DFT results

DFT-r2SCAN run on Ta3V5Ru16ZnSi7 (I-4m2) finished: maximum magnetic moment on an individual atom = 1.38 μ_B, saturation magnetic polarisation Js = 0.00 T, absolute spin polarisation at the Fermi level = 0.00 %, FM stabilisation energy against the most favourable competing order = -10 meV per magnetic atom
DFT-r2SCAN run on KBa2Mn2As3 (Cmcm, #63) finished: net magnetic moment μ = 0.00 Bohr magnetons per atom